At the r2SCAN+rVV10 level, monoclinic Tl2Ca3I8 [C2/m] shows a 6s orbital population per Tl atom (occupied states) of 2.0, an occupied Tl 6s band center relative to the valence band maximum of -3.77 eV, a 6p orbital population per Tl atom (occupied states) of 0.9, a 5p orbital population per I atom (occupied states) of 5.6 and an occupied I 5p band center relative to the valence band maximum of -1.35 eV.

According to r²SCAN, Ac2MnN4 [P21/m] has a 2p orbital population per N atom (occupied states) of 3.8 and a mean energy of the filled nitrogen 2p states measured from the Fermi level of -3.44 eV.

At the r²SCAN level, HfZnIn [P-6m2] shows a 5p orbital population per In atom (occupied states) of 2.8 and a mean energy of the filled indium 5p states measured from the Fermi level of -3.52 eV.

According to r²SCAN, trigonal Zn2SeS [P3m1] has a 3d orbital population per Zn atom (occupied states) of 10, an occupied Zn 3d band center relative to the valence band maximum of -6.46 eV, a 4p orbital population per Se atom (occupied states) of 5.2, an occupied Se 4p band center relative to the valence band maximum of -2.47 eV, a 3p orbital population per S atom (occupied states) of 5.2 and an occupied S 3p band center relative to the valence band maximum of -2.98 eV.

According to r²SCAN, orthorhombic KUNbO6 [Pnma] has a 4d orbital population per Nb atom (occupied states) of 2.5, an occupied Nb 4d band center relative to the valence band maximum of -3.63 eV, a 2p orbital population per O atom (occupied states) of 4.7 and an occupied O 2p band center relative to the valence band maximum of -2.21 eV.

According to r²SCAN, orthorhombic Co5NiGa6 [Cmmm] has a 4p orbital population per Ga atom (occupied states) of 2.4 and a mean energy of the filled gallium 4p states measured from the Fermi level of -4.74 eV.

According to r²SCAN, orthorhombic La3Ni2Si3 [Cmcm] has a 3p orbital population per Si atom (occupied states) of 3.0 and a mean energy of the filled silicon 3p states measured from the Fermi level of -2.29 eV.

According to r2SCAN+rVV10, rhombohedral As2Te2Se [R-3m] has a 4s orbital population per As atom (occupied states) of 1.9, an occupied As 4s band center relative to the valence band maximum of -10.54 eV, a 4p orbital population per As atom (occupied states) of 2.9, a 5s orbital population per Te atom (occupied states) of 1.9, an occupied Te 5s band center relative to the valence band maximum of -11.12 eV and a 5p orbital population per Te atom (occupied states) of 4.1.